Q: What does r²SCAN give for Ga2AlPAs2 (space group P3m1) (+1.5% biaxial strain in the (0001) plane)?
A: The V/N is 22.5 Å³/atom.

Task: estimate the GGA-PBEsol result for RhLaP (space group #187).
Answer: bulk modulus 125 GPa

Task: estimate the LDA result for YRhCoP2 (space group I-4m2) (remark: not the ground state).
Answer: electronic DOS in a window of about ±0.2 eV centered on the Fermi energy 0.646 states/eV per atom and maximum local spin moment 0.000 μ_B

Q: What does HSE12 give for ZrHf3Se8 (space group #10)?
A: The calculated band-gap energy is 0.92 eV.

Task: estimate the AM05 result for MoW4C5 (space group #38) (remark: doubtful: it includes the strain energy of another functional's geometry).
Answer: formation energy from the elements -0.24 eV atom⁻¹

Task: estimate the LDA result for BiAlSe3 (space group R3m) (remark: without LO-TO splitting).
Answer: top zone-centre optical mode 322 1/cm

Q: What does GGA-PBEsol give for FeV4 (space group #87) (under 6 GPa pressure)?
A: The V/N is 11.9 Å³/atom.

Q: What does PET-OMat-S+D3(BJ) (machine-learned potential) give for GeBiSe3 (space group P-31m)?
A: The single-crystal elastic constant C44 is 7.06 GPa, the largest normal-mode wavenumber at the simulation cell's Brillouin-zone center is 309.7 1/cm and the Poisson's ratio from the Hill-averaged bulk and shear moduli is 0.297.